Simulation summary

cubic elpasolite Cs2F6KMn
functional: r2SCAN0
formation energy: -3.1 eV/atom

post-perovskite calcium iridate
functional: r2SCANh
formation energy: -1.9 eV/atom